DFT results

At the r2SCAN+rVV10 level, initially bare tetragonal SrTiO3(001), SrO-ended, after replacing 0.8 O per nm² by S (1.21 nm² surface cell) (remark: from a provisional projection) shows a mean S-Ti ICOHP (added S bonded to 4 Sr and 1 Ti) of -1.64 eV, a mean S-Ti bond order ICOBI (added S bonded to 4 Sr and 1 Ti) of 0.35, a mean S-Sr ICOHP (added S bonded to 4 Sr and 1 Ti) of -1.13 eV and a mean S-Sr bond order ICOBI (added S bonded to 4 Sr and 1 Ti) of 0.19.